Relaxed structures from a DFT study of Si on Se's site in Ge4SeS3 (P-1)

They can include metastable forms and reference structures, such as a clean host or a free molecule. Learned potentials proposed many of the starting structures, and made any amorphous part.

A periodic cell (Ge32S24Se7Si, atomic moments summing to 1.2 μB), relaxed in r2SCAN+rVV10:
64
Lattice="2.3529 -11.3034 -0.0003 -11.5463 -0.0593 -0.0006 -3.515 2.8268 -10.6645" pbc="T T T"
Ge -12.569 -7.547 -9.418
Ge -6.846 -7.489 -9.375
Ge -10.244 -4.663 -9.412
Ge -4.483 -4.674 -9.375
Ge -8.016 -1.816 -9.45
Ge -2.221 -1.775 -9.391
Ge -5.694 0.959 -9.409
Ge -11.491 1.034 -9.319
S -3.401 -7.919 -9.195
S -12.642 -5.102 -9.212
S -6.867 -5.069 -9.056
S -4.588 -2.257 -9.068
S -10.386 -2.24 -9.109
S -8.083 0.601 -9.093
S -9.217 -7.874 -8.963
S -13.869 0.583 -8.979
Si -0.647 -7.684 -6.959
S -3.867 -5.136 -7.03
S -9.754 -5.006 -7.015
Se -7.497 -2.19 -6.95
S -10.928 0.583 -7.001
S -5.217 0.581 -7.019
Se -6.243 -7.847 -6.923
Ge -1.5 -4.816 -6.854
Se -1.701 -2.227 -6.932
Ge -3.649 -7.521 -6.83
Ge -7.386 -4.705 -6.698
Ge -10.758 -1.829 -6.728
Ge -5.003 -1.814 -6.707
Ge -8.547 0.944 -6.707
Ge -2.951 1.169 -6.687
Ge -9.777 -7.363 -6.598
Ge -9.916 -9.563 -4.051
Ge -4.18 -9.536 -3.997
Ge -7.699 -6.778 -3.996
Ge -1.933 -6.733 -3.995
Ge -11.092 -3.879 -3.971
Ge -5.303 -3.881 -3.977
Ge -8.858 -1.148 -3.992
Ge -3.071 -1.098 -4.028
Se -10.962 -6.41 -3.762
Se -5.17 -6.406 -3.768
Se -12.12 -0.779 -3.757
Se -6.356 -0.755 -3.753
S -7.558 -9.179 -3.676
S -1.803 -9.135 -3.706
S -8.715 -3.542 -3.676
S -2.931 -3.503 -3.694
S 1.118 -9.145 -1.686
S -4.647 -9.19 -1.627
S -8.09 -6.368 -1.608
S -2.309 -6.324 -1.612
S -5.784 -3.544 -1.61
S -0.019 -3.49 -1.594
S -9.259 -0.703 -1.607
S -3.486 -0.667 -1.649
Ge -1.252 -9.553 -1.357
Ge -7.036 -9.599 -1.321
Ge -10.465 -6.804 -1.273
Ge -4.689 -6.767 -1.281
Ge -8.182 -3.945 -1.309
Ge -2.413 -3.901 -1.333
Ge -11.626 -1.117 -1.258
Ge -5.848 -1.118 -1.256

A periodic cell (Ge32S24Se7Si, charge -1, atomic moments summing to 0.6 μB), relaxed in r2SCAN+rVV10 with forces of up to 0.14 eV/Å left:
64
Lattice="2.3529 -11.3034 -0.0003 -11.5463 -0.0593 -0.0006 -3.515 2.8268 -10.6645" pbc="T T T"
Ge -4.568 -4.572 -9.485
Ge -8.036 -1.777 -9.451
Ge -6.842 -7.445 -9.405
Ge -10.259 -4.639 -9.4
Ge -2.245 -1.774 -9.405
Ge -5.707 1.025 -9.398
Ge -0.992 -7.491 -9.296
Ge -11.496 1.03 -9.345
S -12.647 -5.099 -9.162
S -3.413 -7.856 -9.149
S -6.926 -5.027 -9.064
S -10.402 -2.219 -9.082
S -4.617 -2.173 -9.06
S -8.101 0.642 -9.075
S -9.214 -7.858 -9.031
S -13.876 0.572 -9.03
S -3.938 -5.056 -7.084
S -9.759 -4.996 -7.005
S -10.951 0.612 -6.998
S -5.217 0.623 -6.999
Se -6.319 -7.809 -6.922
Se -7.513 -2.156 -6.944
Se -1.73 -2.169 -6.918
Si -0.602 -7.735 -6.823
Ge -3.795 -7.439 -6.812
Ge -1.58 -4.72 -6.833
Ge -9.735 -7.363 -6.677
Ge -7.396 -4.669 -6.693
Ge -10.78 -1.799 -6.701
Ge -5.018 -1.767 -6.687
Ge -8.569 0.974 -6.695
Ge -2.917 1.122 -6.702
Ge -1.627 -6.996 -4.649
Ge -9.892 -9.559 -4.01
Ge -4.104 -9.529 -3.981
Ge -7.629 -6.761 -4
Ge -3.084 -1.143 -3.962
Ge -11.115 -3.897 -3.929
Ge -5.267 -3.899 -3.943
Ge -8.888 -1.109 -3.932
S -1.709 -9.288 -3.762
Se -10.858 -6.409 -3.774
S -7.516 -9.171 -3.672
Se -5.118 -6.401 -3.708
S -8.733 -3.502 -3.66
Se -12.125 -0.779 -3.718
Se -6.376 -0.754 -3.737
S -2.917 -3.535 -3.628
S 1.153 -9.144 -1.655
S -4.574 -9.187 -1.608
S -8.079 -6.335 -1.61
S -2.269 -6.34 -1.557
S -5.802 -3.519 -1.582
S 0.002 -3.519 -1.563
S -9.258 -0.675 -1.558
S -3.496 -0.663 -1.587
Ge -1.242 -9.519 -1.391
Ge -6.983 -9.552 -1.306
Ge -10.468 -6.794 -1.285
Ge -2.394 -3.998 -1.255
Ge -8.197 -3.93 -1.307
Ge -4.573 -6.754 -1.213
Ge -11.631 -1.134 -1.201
Ge -5.86 -1.097 -1.242

A periodic cell (Ge32S24Se7Si, charge -1, atomic moments summing to 0.5 μB), relaxed in r2SCAN+rVV10 with forces of up to 0.15 eV/Å left:
64
Lattice="2.3529 -11.3034 -0.0003 -11.5463 -0.0593 -0.0006 -3.515 2.8268 -10.6645" pbc="T T T"
Ge -10.24 -4.602 -9.385
Ge -4.509 -4.607 -9.368
Ge -8.023 -1.764 -9.434
Ge -5.709 1.005 -9.386
Ge -6.899 -7.446 -9.34
Ge -1.06 -7.411 -9.32
Ge -2.212 -1.696 -9.345
Ge -11.533 1.091 -9.305
S -3.461 -7.86 -9.204
S -12.654 -5.027 -9.223
S -10.388 -2.184 -9.086
S -8.104 0.648 -9.079
S -9.268 -7.823 -8.957
S -6.894 -5.019 -9.042
S -4.588 -2.196 -9.05
S -13.893 0.642 -8.959
S -3.872 -5.083 -7.036
S -9.792 -4.934 -6.998
S -10.954 0.637 -6.974
S -5.263 0.657 -7.006
Se -6.272 -7.805 -6.897
Si -0.713 -7.663 -6.899
Ge -3.658 -7.472 -6.867
Ge -1.491 -4.783 -6.881
Se -1.712 -2.172 -6.889
Se -7.517 -2.145 -6.933
Ge -7.423 -4.658 -6.679
Ge -10.78 -1.768 -6.697
Ge -5.027 -1.721 -6.69
Ge -8.574 0.989 -6.692
Ge -2.931 1.174 -6.563
Ge -9.817 -7.322 -6.533
Ge -1.799 -6.821 -4.147
Ge -9.905 -9.54 -4.022
Ge -4.14 -9.522 -3.989
Ge -7.654 -6.757 -4.003
Ge -5.257 -3.88 -3.959
Ge -3.071 -1.107 -3.988
Ge -11.089 -3.854 -3.942
Ge -8.871 -1.096 -3.943
Se -10.886 -6.394 -3.751
Se -5.123 -6.395 -3.756
S -7.539 -9.154 -3.657
S -1.74 -9.195 -3.698
S -8.715 -3.491 -3.653
S -2.897 -3.517 -3.65
Se -12.119 -0.753 -3.723
Se -6.357 -0.738 -3.732
S -2.252 -6.342 -1.654
S -4.595 -9.171 -1.618
S 1.151 -9.133 -1.648
S -8.057 -6.332 -1.594
S -5.776 -3.523 -1.598
S 0.008 -3.487 -1.572
S -9.253 -0.661 -1.56
S -3.477 -0.676 -1.589
Ge -7.002 -9.551 -1.283
Ge -1.223 -9.554 -1.321
Ge -4.609 -6.749 -1.277
Ge -2.374 -3.954 -1.303
Ge -8.17 -3.923 -1.288
Ge -10.43 -6.79 -1.239
Ge -11.621 -1.1 -1.195
Ge -5.843 -1.103 -1.226

A periodic cell (Ge32S24Se7Si, charge +4), relaxed in r2SCAN+rVV10:
64
Lattice="2.3529 -11.3034 -0.0003 -11.5463 -0.0593 -0.0006 -3.515 2.8268 -10.6645" pbc="T T T"
Ge -1.362 -7.263 -9.989
Ge -11.655 1.114 -9.972
Ge -2.271 -1.851 -9.458
Ge -6.88 -7.382 -9.42
Ge -4.572 -4.551 -9.391
Ge -8.027 -1.77 -9.406
Ge -5.718 1.079 -9.408
Ge -10.289 -4.708 -9.27
S -13.912 0.495 -9.26
S -3.559 -7.794 -9.151
S -12.701 -5.04 -9.116
S -6.954 -4.961 -9.101
S -4.643 -2.144 -9.114
S -8.103 0.657 -9.083
S -9.397 -7.857 -9.048
S -10.4 -2.264 -9.049
Si -10.075 -8.745 -7.164
S -11.024 0.815 -7.097
Se -6.373 -7.754 -6.95
S -4.058 -4.946 -7.034
S -5.092 0.78 -7.048
Se -1.737 -2.161 -6.932
Se -7.471 -2.088 -6.928
Ge -2.692 0.754 -6.875
Ge -3.86 -7.333 -6.768
S -9.673 -4.904 -6.769
Ge -8.587 1.059 -6.75
Ge -1.693 -4.709 -6.732
Ge -7.228 -4.577 -6.702
Ge -10.84 -1.748 -6.711
Ge -4.982 -1.666 -6.732
Ge -9.502 -6.877 -5.607
Ge -4.117 -9.565 -4.016
Ge -2.09 -6.775 -3.994
Ge -11.059 -3.798 -4.008
Ge -5.31 -3.823 -4.039
Ge -8.748 -1.174 -4.014
Ge -3.077 -1.085 -4.014
Ge -9.881 -9.623 -3.837
Ge -7.577 -6.938 -3.821
Se -5.2 -6.406 -3.807
Se -12.082 -0.776 -3.757
Se -6.274 -0.768 -3.77
S -1.754 -9.132 -3.707
Se -11.058 -6.394 -3.743
S -8.661 -3.571 -3.675
S -2.934 -3.495 -3.73
S -7.506 -9.26 -3.626
S -4.58 -9.218 -1.604
S -8.076 -6.334 -1.609
S -2.328 -6.304 -1.63
S -5.743 -3.561 -1.644
S -0.015 -3.545 -1.647
S -9.215 -0.737 -1.551
S -3.454 -0.654 -1.626
S 1.136 -9.14 -1.471
Ge -8.106 -3.896 -1.361
Ge -2.447 -3.868 -1.353
Ge -6.92 -9.612 -1.259
Ge -1.36 -9.566 -1.313
Ge -11.622 -1.222 -1.264
Ge -5.791 -1.142 -1.279
Ge -4.671 -6.787 -1.214
Ge -10.413 -6.743 -1.113

A periodic cell (Ge32S24Se7Si), relaxed in r2SCAN+rVV10 with forces of up to 0.17 eV/Å left:
64
Lattice="2.3529 -11.3034 -0.0003 -11.5463 -0.0593 -0.0006 -3.515 2.8268 -10.6645" pbc="T T T"
Ge -1.151 -7.383 -9.567
Ge -10.281 -4.64 -9.359
Ge -13.71 -1.986 -9.392
Ge -7.981 -1.744 -9.437
Ge -11.461 0.958 -9.4
Ge -7.111 -7.403 -9.29
Ge -4.569 -4.631 -9.327
Ge -5.649 1.073 -9.343
S -12.734 -5.049 -9.212
S -10.366 -2.211 -9.108
S -4.568 -2.214 -9.077
S -13.773 0.39 -9.127
S -8.038 0.668 -9.07
S -3.478 -7.821 -9.047
S -6.993 -4.997 -9.015
S -9.595 -8.007 -8.9
Si -11.468 -7.987 -7.506
S -4.012 -5.015 -6.993
S -10.929 0.583 -7.043
S -5.044 0.701 -7.03
Se -6.398 -7.781 -6.888
S -9.822 -4.858 -6.917
Se -1.68 -2.276 -6.903
Se -7.46 -2.078 -6.943
Ge -1.584 -4.805 -6.83
Ge -2.604 1.003 -6.802
Ge -3.872 -7.412 -6.702
Ge -10.723 -1.832 -6.715
Ge -4.938 -1.693 -6.714
Ge -8.57 0.985 -6.706
Ge -7.447 -4.585 -6.638
Ge -9.878 -7.072 -5.92
Ge -9.909 -9.55 -4.039
Ge -4.18 -9.518 -3.963
Ge -5.268 -3.883 -3.976
Ge -11.086 -3.831 -3.966
Ge -8.859 -1.125 -3.973
Ge -3.082 -1.084 -4.042
Ge -7.652 -6.74 -3.935
Ge -2.032 -6.685 -3.927
Se -12.116 -0.763 -3.828
Se -6.353 -0.739 -3.764
S -7.565 -9.154 -3.703
S -1.812 -9.092 -3.704
Se -11.013 -6.368 -3.698
Se -5.084 -6.416 -3.738
S -8.708 -3.527 -3.651
S -2.914 -3.488 -3.662
S 1.127 -9.178 -1.668
S -3.468 -0.645 -1.652
S -4.646 -9.188 -1.581
S -2.291 -6.305 -1.553
S -5.777 -3.535 -1.609
S -0.013 -3.484 -1.613
S -9.289 -0.676 -1.613
S -8.02 -6.396 -1.515
Ge -1.276 -9.548 -1.358
Ge -7.068 -9.576 -1.325
Ge -8.161 -3.951 -1.285
Ge -2.397 -3.867 -1.296
Ge -11.674 -1.101 -1.3
Ge -5.837 -1.105 -1.281
Ge -4.675 -6.767 -1.232
Ge -10.345 -6.875 -1.1

A periodic cell (Ge72S54Se17Si, charge -2), relaxed in r2SCAN+rVV10:
144
Lattice="6.8548 8.5378 -10.6638 6.9353 8.5062 10.6651 10.3842 -8.4173 -10.6642" pbc="T T T"
Ge 17.387 1.166 -19.944
Ge 14.633 1.13 -17.488
Ge 16.77 1.637 -15.491
Ge 14.298 -0.906 -14.65
Ge 13.115 4.719 -14.62
Ge 18.859 4.755 -14.63
Se 13.27 2.215 -14.376
S 15.458 5.093 -14.299
S 21.237 5.152 -14.335
S 11.486 -3.416 -12.264
S 13.812 -0.604 -12.273
S 18.383 5.059 -12.259
S 10.314 2.235 -12.249
S 16.095 2.261 -12.218
S 12.594 5.055 -12.249
Ge 11.426 -0.985 -11.985
Ge 10.211 4.65 -11.961
Ge 13.811 1.841 -11.88
Ge 15.982 4.585 -11.923
Ge 12.531 7.469 -11.903
Ge 18.304 7.468 -11.918
Ge 12.83 -4.509 -9.376
Ge 9.346 -1.717 -9.409
Ge 15.087 -1.637 -9.444
Ge 11.654 1.134 -9.38
Ge 17.363 1.209 -9.447
Ge 8.158 3.964 -9.414
Ge 13.903 3.999 -9.446
Ge 19.664 4.026 -9.443
Ge 10.449 6.798 -9.351
Ge 16.235 6.815 -9.384
Ge 22.004 6.835 -9.376
S 21.911 9.264 -9.154
S 10.438 -4.928 -9.136
S 12.718 -2.075 -9.105
S 9.267 0.697 -9.083
S 14.997 0.775 -9.07
S 11.533 3.558 -9.085
S 17.291 3.616 -9.078
S 13.844 6.416 -9.078
S 19.605 6.438 -9.095
S 10.385 9.21 -9.054
S 16.167 9.244 -9.089
S 8.08 6.361 -9.048
S 7.615 -5.013 -7.056
S 6.398 0.673 -7.02
S 12.159 0.711 -7.008
S 5.158 6.342 -7.03
S 10.982 6.37 -6.997
S 16.756 6.406 -7.012
Se 9.817 -2.112 -6.917
Se 8.633 3.538 -6.935
Se 14.393 3.602 -6.949
Si 7.471 9.2 -6.904
Se 13.257 9.249 -6.938
Se 19.017 9.273 -6.921
Ge 9.982 -4.678 -6.803
Ge 6.537 -1.724 -6.724
Ge 12.32 -1.7 -6.726
Ge 8.78 1.025 -6.72
Ge 14.53 1.077 -6.698
Ge 5.345 3.969 -6.726
Ge 11.127 3.962 -6.715
Ge 16.897 4.002 -6.706
Ge 13.358 6.729 -6.706
Ge 19.136 6.747 -6.714
Ge 7.538 6.762 -6.671
Ge 9.875 9.64 -6.682
Ge 15.752 9.637 -6.724
Ge 14.248 -0.995 -3.958
Ge 5.058 1.855 -3.959
Ge 10.807 1.877 -3.971
Ge 16.602 1.916 -3.989
Ge 7.255 4.642 -3.995
Ge 13.052 4.655 -3.976
Ge 18.831 4.662 -3.957
Ge 9.636 7.552 -4.013
Ge 15.442 7.594 -3.976
Ge 11.854 10.33 -4.011
Ge 17.713 10.357 -3.952
Ge 14.248 13.218 -3.959
Ge 8.448 -1.066 -3.941
Se 9.772 5.022 -3.759
Se 15.561 5.06 -3.751
S 6.283 7.748 -3.786
Se 8.717 10.67 -3.807
Se 5.196 -0.675 -3.731
Se 10.961 -0.648 -3.734
S 7.425 2.207 -3.667
S 13.181 2.249 -3.68
S 18.965 2.265 -3.651
Se 4.003 4.968 -3.744
S 12.008 7.918 -3.697
S 17.814 7.939 -3.668
Se 14.405 10.698 -3.743
S 16.621 13.586 -3.657
S 2.279 -0.653 -1.569
S 8.046 -0.622 -1.577
S 13.821 -0.589 -1.597
S 4.573 2.165 -1.592
S 10.329 2.207 -1.606
S 16.098 2.235 -1.631
S 6.865 5.045 -1.598
S 12.634 5.075 -1.612
S 9.13 7.873 -1.641
S 14.925 7.883 -1.615
S 11.457 10.715 -1.6
S 13.761 13.524 -1.593
Ge 6.728 7.509 -1.423
Ge 2.17 1.765 -1.263
Ge 7.93 1.8 -1.317
Ge 13.719 1.836 -1.323
Ge 4.51 4.587 -1.258
Ge 10.256 4.625 -1.276
Ge 16.046 4.644 -1.267
Ge 12.529 7.505 -1.342
Ge 9.049 10.285 -1.312
Ge 14.871 10.31 -1.268
Ge 11.372 13.124 -1.312
Ge 13.698 15.957 -1.204
Ge 11.687 1.12 1.248
Ge 10.466 6.798 1.227
Ge 5.89 1.092 1.251
Ge 8.202 3.936 1.288
Ge 13.993 3.949 1.263
Ge 12.808 9.617 1.287
S 5.823 3.522 1.585
S 11.612 3.543 1.583
S 8.097 6.361 1.572
S 13.896 6.365 1.576
S 10.416 9.211 1.574
S 12.707 12.031 1.576
S 2.937 3.529 3.638
S 8.74 3.51 3.647
S 7.544 9.173 3.617
Se 5.19 6.378 3.709
Se 10.964 6.399 3.713
Se 9.777 12.043 3.708
Ge 5.289 3.845 3.947
Ge 7.691 6.783 3.938
Ge 9.906 9.521 3.94
Ge 11.103 3.872 3.95
Ge 9.622 7.449 6.727
Se 6.367 7.817 6.942

A periodic cell (Ge72S54Se17Si), relaxed in r2SCAN+rVV10:
144
Lattice="6.8548 8.5378 -10.6638 6.9353 8.5062 10.6651 10.3842 -8.4173 -10.6642" pbc="T T T"
Si 17.779 0.844 -17.821
S 15.493 -2.054 -17.683
Ge 14.798 1.108 -17.574
Ge 14.231 -0.902 -14.625
Ge 16.441 1.9 -14.552
Ge 13.095 4.74 -14.592
Ge 18.849 4.802 -14.619
Se 13.238 2.216 -14.383
Se 18.971 2.26 -14.407
S 16.608 -0.514 -14.337
S 15.464 5.093 -14.295
S 21.223 5.133 -14.311
S 11.469 -3.415 -12.261
S 13.765 -0.59 -12.257
S 18.369 5.085 -12.251
S 10.316 2.229 -12.217
S 16.08 2.266 -12.205
S 12.597 5.059 -12.227
Ge 11.375 -0.995 -11.958
Ge 13.69 1.829 -11.893
Ge 10.208 4.655 -11.934
Ge 15.976 4.7 -11.937
Ge 12.539 7.477 -11.874
Ge 18.316 7.507 -11.894
Ge 10.424 -7.281 -9.51
Ge 12.877 -4.498 -9.399
Ge 9.355 -1.731 -9.363
Ge 15.099 -1.639 -9.418
Ge 17.412 1.171 -9.354
Ge 8.136 4.025 -9.35
Ge 13.9 4.008 -9.402
Ge 19.677 4.005 -9.42
Ge 22.007 6.791 -9.396
Ge 11.654 1.131 -9.332
Ge 10.435 6.819 -9.264
Ge 16.247 6.824 -9.334
S 10.429 -4.899 -9.249
S 21.89 9.271 -9.24
S 12.721 -2.085 -9.095
S 15.029 0.771 -9.06
S 17.305 3.59 -9.072
S 19.624 6.425 -9.094
S 9.273 0.683 -9.03
S 11.527 3.557 -9.048
S 13.855 6.425 -9.039
S 16.181 9.245 -9.034
S 8.066 6.432 -8.928
S 10.313 9.214 -8.94
S 7.689 -5.065 -7.033
S 13.288 -4.83 -7.013
S 6.393 0.676 -6.985
S 12.161 0.701 -6.982
S 16.783 6.41 -6.987
Ge 10.055 -4.83 -6.916
Se 9.861 -2.229 -6.888
Se 8.627 3.54 -6.898
Se 14.392 3.614 -6.919
S 10.998 6.363 -6.939
Se 13.243 9.262 -6.887
Se 19.143 9.261 -6.893
Ge 6.543 -1.722 -6.679
Ge 12.339 -1.717 -6.707
Ge 8.772 1.024 -6.673
Ge 14.529 1.086 -6.688
Ge 5.33 3.975 -6.692
Ge 11.131 3.955 -6.677
Ge 16.902 4.005 -6.699
Ge 13.37 6.735 -6.667
Ge 19.175 6.738 -6.704
Ge 15.742 9.648 -6.676
Ge 7.436 6.839 -6.558
Ge 9.767 9.741 -6.56
Ge 14.244 -0.999 -3.953
Ge 10.793 1.892 -3.954
Ge 16.607 1.92 -4.006
Ge 7.277 4.618 -3.96
Ge 13.034 4.67 -3.957
Ge 18.831 4.675 -3.952
Ge 9.646 7.542 -3.989
Ge 15.405 7.599 -3.954
Ge 11.876 10.316 -3.952
Ge 8.467 -1.04 -3.927
Ge 5.056 1.852 -3.931
Ge 17.654 10.342 -3.925
Ge 14.254 13.227 -3.929
Se 15.547 5.069 -3.757
Se 5.204 -0.673 -3.707
Se 10.969 -0.633 -3.713
S 13.166 2.261 -3.685
Se 4.018 4.988 -3.722
Se 9.783 5.016 -3.727
S 12.013 7.91 -3.659
Se 14.398 10.709 -3.691
S 7.421 2.204 -3.627
S 18.969 2.274 -3.637
S 17.782 7.94 -3.645
S 16.625 13.581 -3.634
S 16.067 2.26 -1.66
S 2.29 -0.66 -1.561
S 8.061 -0.63 -1.556
S 13.829 -0.574 -1.596
S 4.552 2.174 -1.56
S 10.33 2.207 -1.578
S 6.873 5.04 -1.573
S 12.635 5.072 -1.582
S 9.153 7.855 -1.602
S 14.925 7.888 -1.578
S 11.465 10.712 -1.563
S 13.757 13.55 -1.555
Ge 2.164 1.75 -1.278
Ge 7.946 1.792 -1.274
Ge 13.692 1.854 -1.339
Ge 16.019 4.667 -1.285
Ge 6.771 7.458 -1.31
Ge 12.534 7.497 -1.302
Ge 11.366 13.134 -1.284
Ge 4.503 4.595 -1.233
Ge 10.26 4.623 -1.242
Ge 9.099 10.261 -1.245
Ge 14.877 10.303 -1.206
Ge 13.712 15.975 -1.216
Ge 5.824 1.101 1.32
Ge 11.701 1.119 1.29
Ge 8.195 3.923 1.326
Ge 13.988 3.955 1.283
Ge 10.487 6.783 1.262
Ge 12.815 9.622 1.324
S 5.8 3.523 1.626
S 11.617 3.539 1.622
S 8.111 6.348 1.595
S 13.904 6.358 1.62
S 10.428 9.199 1.605
S 12.699 12.049 1.612
S 8.737 3.517 3.682
Se 5.199 6.392 3.736
Se 10.972 6.396 3.75
S 7.557 9.159 3.664
Se 9.772 12.035 3.735
Ge 5.278 3.867 3.985
Ge 11.106 3.87 3.987
Ge 7.705 6.757 3.96
Ge 9.928 9.515 3.97
Ge 9.635 7.444 6.73
Se 6.366 7.818 6.959

A periodic cell (Ge72S54Se17Si, charge +2), relaxed in r2SCAN+rVV10:
144
Lattice="6.8548 8.5378 -10.6638 6.9353 8.5062 10.6651 10.3842 -8.4173 -10.6642" pbc="T T T"
S 15.68 0.603 -19.197
Ge 14.41 1.366 -16.87
Ge 14.124 -0.924 -14.615
Ge 16.472 1.965 -14.597
Ge 13.099 4.792 -14.636
Ge 18.85 4.802 -14.624
Se 18.979 2.243 -14.475
Se 14.365 -3.426 -14.36
S 16.543 -0.487 -14.388
Se 13.2 2.24 -14.416
S 15.48 5.082 -14.322
S 21.218 5.159 -14.314
S 11.459 -3.367 -12.262
S 13.766 -0.579 -12.258
S 10.316 2.241 -12.279
S 12.597 5.041 -12.267
S 16.089 2.245 -12.242
S 18.375 5.068 -12.246
Ge 11.356 -0.948 -11.97
Ge 10.199 4.666 -11.988
Ge 13.726 1.82 -11.891
Ge 15.98 4.69 -11.95
Ge 12.566 7.447 -11.892
Ge 18.322 7.482 -11.881
Ge 10.511 -6.987 -10.177
Ge 12.819 -4.408 -9.454
Ge 9.295 -1.65 -9.419
Ge 15.094 -1.625 -9.397
Ge 13.881 4.016 -9.401
Ge 19.686 4.02 -9.394
Ge 10.42 6.877 -9.374
Ge 11.63 1.171 -9.333
Ge 17.403 1.174 -9.35
Ge 8.012 4.162 -9.309
Ge 16.251 6.815 -9.344
S 10.417 -4.785 -9.233
S 10.441 9.261 -9.218
S 12.715 -2.021 -9.099
S 15.015 0.781 -9.06
S 11.499 3.586 -9.07
S 17.3 3.592 -9.07
S 13.849 6.43 -9.068
Ge 22.14 6.696 -9.142
S 16.154 9.24 -9.052
S 9.239 0.769 -9.044
S 19.701 6.453 -9.019
S 8.013 6.798 -8.94
Si 7.322 8.518 -7.642
S 7.533 -4.889 -6.963
S 6.364 0.709 -7.016
S 12.145 0.728 -6.98
S 10.971 6.435 -7.013
S 16.762 6.4 -6.99
Ge 9.611 9.61 -6.998
Se 9.814 -2.132 -6.939
Se 14.365 3.624 -6.917
Se 8.562 3.67 -6.899
Se 13.187 9.275 -6.918
Se 18.996 9.292 -6.914
Ge 9.938 -4.66 -6.825
S 5.073 6.183 -6.76
Ge 6.518 -1.695 -6.692
Ge 12.315 -1.678 -6.714
Ge 8.724 1.119 -6.688
Ge 14.516 1.097 -6.692
Ge 11.091 4.037 -6.715
Ge 16.876 3.998 -6.707
Ge 13.337 6.744 -6.698
Ge 19.138 6.751 -6.669
Ge 15.692 9.663 -6.675
Ge 5.306 3.804 -6.604
Ge 7.159 6.885 -5.804
Ge 5.112 1.824 -3.973
Ge 16.63 1.915 -3.97
Ge 18.798 4.712 -3.966
Ge 9.655 7.513 -3.971
Ge 15.389 7.589 -3.953
Ge 11.854 10.308 -3.963
Ge 17.602 10.337 -3.988
Ge 14.233 13.24 -3.952
Ge 8.497 -1.043 -3.941
Ge 14.224 -0.969 -3.921
Ge 10.845 1.877 -3.943
Ge 7.301 4.532 -3.939
Ge 13.04 4.661 -3.936
Se 5.223 -0.689 -3.726
Se 11.003 -0.651 -3.711
S 18.975 2.296 -3.69
Se 9.788 4.99 -3.72
Se 15.543 5.056 -3.716
S 12.023 7.901 -3.654
S 17.769 7.946 -3.669
Se 14.359 10.715 -3.703
S 16.611 13.583 -3.684
S 7.482 2.119 -3.641
S 13.222 2.254 -3.641
S 8.092 -0.678 -1.563
S 2.308 -0.638 -1.636
S 4.6 2.183 -1.596
S 10.373 2.179 -1.563
S 6.893 5.023 -1.57
S 12.649 5.065 -1.562
S 9.149 7.844 -1.604
S 14.914 7.924 -1.57
S 11.442 10.736 -1.597
S 13.746 13.578 -1.566
S 13.854 -0.576 -1.533
S 16.075 2.301 -1.538
Ge 2.251 1.762 -1.393
Ge 7.983 1.739 -1.274
Ge 13.636 1.825 -1.292
Ge 6.807 7.413 -1.273
Ge 12.524 7.493 -1.289
Ge 9.067 10.279 -1.293
Ge 11.338 13.157 -1.299
Ge 13.721 15.981 -1.282
Ge 4.517 4.603 -1.209
Ge 10.276 4.599 -1.222
Ge 16.023 4.781 -1.226
Ge 14.882 10.333 -1.223
Ge 5.965 1.126 1.249
Ge 10.468 6.788 1.24
Ge 11.651 1.171 1.251
Ge 8.2 3.936 1.313
Ge 13.934 3.969 1.327
Ge 12.78 9.627 1.293
S 5.811 3.529 1.581
S 11.554 3.577 1.6
S 8.087 6.356 1.578
S 13.858 6.388 1.598
S 10.4 9.204 1.572
S 12.646 12.085 1.641
S 2.831 3.471 3.56
S 8.696 3.524 3.679
Se 5.156 6.346 3.743
Se 10.948 6.409 3.736
S 7.527 9.141 3.657
Se 9.742 12.005 3.762
Ge 5.239 3.797 3.935
Ge 7.669 6.735 3.948
Ge 9.897 9.484 3.946
Ge 11.066 3.886 3.977
Ge 9.654 7.44 6.652
Se 6.367 7.826 6.914
